reactant-complex minimum on the gas-phase potential energy surface for the oxidative addition W(CO)$_{5}$ + PH$_{3}$ → WH(PH$_{2}$)(CO)$_{5}$, multiplicity: singlet by ωB97X-D3(BJ) -> ΔS with respect to the free reactants at 298 K and 1 bar -144.8 J/(mol K), total Hirshfeld charge of the reactant 1 fragment -0.20 e
intermediate in the gas-phase formation of TiH$_{2}$I$_{2}$ and BH$_{2}$I from TiHI$_{3}$ and BH$_{3}$ via ligand exchange, singlet state, after bond formation but before bond cleavage by ωB97X-D3(BJ) -> ΔS with respect to the free reactants at 298 K and 1 bar -154.1 J/(mol K), bond length d_Ti–B of the additional bond between the two reacting species 2.22 angstrom, Ti-B Mayer bond order (extra bond between the reactants) 0.51, bond length d_Ti–H of the additional bond between the two reacting species 1.96 angstrom, Ti-H Mayer bond order (extra bond between the reactants) 0.24, total Hirshfeld charge of the reactant 1 fragment 0.10 e
reactant complex of the gas-phase reaction HfCp2Cl2 + cyclo[OSiH2OSiH2] → Hf(OSiH2OSiH2(cyclo[CHCHCHCHCH]))CpCl2, singlet; second reactant: a molecular model of a siloxane ring of two Si; surface modeled: silica by ωB97X-D3(BJ) -> ΔS with respect to the free reactants at 298 K and 1 bar -173.6 J/(mol K), bond length d_Cl–Si of the additional bond between the two reacting species 2.74 angstrom, Cl-Si Mayer bond order (extra bond between the reactants) 0.26, total Hirshfeld charge of the reactant 1 fragment 0.10 e
RuH$_{2}$Cl$_{2}$···AlH$_{2}$Cl product complex formed by gas-phase ligand exchange between RuHCl$_{3}$ and AlH$_{3}$, multiplicity: singlet by ωB97X-D3(BJ) (remark: a ground state's spin is unsure) -> ΔS with respect to the free reactants at 298 K and 1 bar -142.2 J/(mol K)
the product complex of the gas-phase ligand exchange Pt(CH3)2(cod) + Al(C2H5)3 → Pt(C2H5)(CH3)(cod) + Al(C2H5)2(CH3), singlet; cod: 1,5-cyclooctadiene by ωB97X-D3(BJ) -> ΔS with respect to the free reactants at 298 K and 1 bar -204.2 J/(mol K), bond length d_Pt–Al of the additional bond between the two reacting species 2.74 angstrom, Pt-Al Mayer bond order (extra bond between the reactants) 0.25, total Hirshfeld charge of the reactant 1 fragment 0.21 e
reactant adduct in the vapor-phase protolysis step W(CH$_{3}$O)$_{2}$Cl$_{3}$ + CH$_{3}$OH → W(CH$_{3}$O)$_{3}$Cl$_{2}$ + HCl, spin-1/2 state by ωB97X-D3(BJ) -> ΔS with respect to the free reactants at 298 K and 1 bar -171.2 J/(mol K), total Hirshfeld charge of the reactant 1 fragment -0.24 e, excess of spin-up over spin-down electrons on the first reactant's atoms 0.98
the product complex of the gas-phase ligand exchange Nb(CH3)Cl4 + Al(CH3)3 → Nb(CH3)2Cl3 + Al(CH3)2Cl, singlet by ωB97X-D3(BJ) -> ΔS with respect to the free reactants at 298 K and 1 bar -201.6 J/(mol K), bond length d_Cl–Al of the additional bond between the two reacting species 2.29 angstrom, Cl-Al Mayer bond order (extra bond between the reactants) 0.62, total Hirshfeld charge of the reactant 1 fragment 0.07 e
reactant-complex minimum on the gas-phase potential energy surface for the protolysis RhCl(PF3)2 + HN(CH3)2 → Rh(N(CH3)2)(PF3)2 + HCl, 2S+1 = 1 by ωB97X-D3(BJ) -> ΔS with respect to the free reactants at 298 K and 1 bar -182.0 J/(mol K), total Hirshfeld charge of the reactant 1 fragment -0.23 e
BBr(CH$_{3}$)$_{2}$···Al(CH$_{3}$)$_{2}$Br product complex formed by gas-phase ligand exchange between BBr$_{2}$CH$_{3}$ and Al(CH$_{3}$)$_{3}$, multiplicity: singlet by ωB97X-D3(BJ) -> ΔS with respect to the free reactants at 298 K and 1 bar -187.9 J/(mol K), bond length d_B–H of the additional bond between the two reacting species 2.25 angstrom, B-H Mayer bond order (extra bond between the reactants) 0.13, bond length d_Br–Al of the additional bond between the two reacting species 2.44 angstrom, Br-Al Mayer bond order (extra bond between the reactants) 0.63, total Hirshfeld charge of the reactant 1 fragment 0.02 e
an intermediate of the gas-phase ligand exchange Rh(C2H4)2(acac) + GeH4 → RhH(C2H4)2 + GeH3OC(CH3)(CHC(CH3)(O)), singlet, whose only reacting bonds are the old Rh-O and the new Rh-H; acac: acetylacetonate by ωB97X-D3(BJ) -> ΔS with respect to the free reactants at 298 K and 1 bar -132.8 J/(mol K), bond length d_Rh–Ge of the additional bond between the two reacting species 2.40 angstrom, Rh-Ge Mayer bond order (extra bond between the reactants) 0.85, bond length d_C–Ge of the additional bond between the two reacting species 2.73 angstrom, C-Ge Mayer bond order (extra bond between the reactants) 0.12, total Hirshfeld charge of the reactant 1 fragment 0.16 e
entrance-channel complex of the gas-phase In(CH$_{3}$)$_{3}$ + O → In(CH$_{2}$)(CH$_{3}$)$_{2}$ + OH abstraction, triplet state by ωB97X-D3(BJ) -> ΔS with respect to the free reactants at 298 K and 1 bar -102.2 J/(mol K), bond length d_In–O of the additional bond between the two reacting species 2.04 angstrom, In-O Mayer bond order (extra bond between the reactants) 0.88, total Hirshfeld charge of the reactant 1 fragment 0.36 e, excess of spin-up over spin-down electrons on the first reactant's atoms 1.01
product complex of the gas-phase reaction Zr(N(CH3)2)4 + C6H5OH → Zr(OC6H5)(N(CH3)2)3 + HN(CH3)2, singlet; second reactant: a molecular model of a phenolic hydroxyl; surface modeled: an oxidised carbon mask, or a resist by ωB97X-D3(BJ) -> ΔS with respect to the free reactants at 298 K and 1 bar -195.0 J/(mol K), total Hirshfeld charge of the reactant 1 fragment 0.19 e